First-principles data

MoSi2 [I4/mmm], free-standing 0.44 nm diameter [001] nanowire, 9 atoms per repeat, as Mo3Si6
functional: PBEsol on rescaled r2SCAN geometries
remark: not checked against measurements; partly reconstructed from the ideal cut
excess energy with respect to bulk at 0 K: 1.857 eV atom⁻¹
effective surface energy γ_eff at 0 K (excess energy per nominal area): 2.47 J/m2

B-Nb2O5, interstitial Ta
functional: HSE06
remark: a lower state may be missing; spin-orbit coupling matters here, and is left out; less sure for a partly filled d or f shell; an unsure finite-size correction; the host's gap is unsure; the guest may have taken a host atom's site; this method missed its lab check
(5+/3+) defect level above the top of the valence band: 3.51 eV
(5+/3+) defect level below the bottom of the conduction band: 0.66 eV